First-principles data

We ran r2SCAN meta-GGA on Sr2NiCu6Zn [C2/m] and found that its atomic volume is 18.2 Å³ per atom.
When Y2Rh7P4 [Pmn21] is calculated with r2SCAN meta-GGA, the Y 4d PDOS per atom integrated over occupied states is 2.1, the yttrium 4d band centre (filled states only, Fermi level at zero) is -2.99 eV, the Rh 4d PDOS per atom integrated over occupied states is 8.3, the rhodium 4d band centre (filled states only, Fermi level at zero) is -3.07 eV, the P 3p PDOS per atom integrated over occupied states is 3.5 and the phosphorus 3p band centre (filled states only, Fermi level at zero) is -5.17 eV.